Calculated properties

When monoclinic Ni3PdGeSi3 (No. 6) (-1% uniaxial strain along [010]) is calculated with r2SCAN+rVV10, the density of states within about 0.2 eV of the Fermi energy is 0.317 states/eV per atom.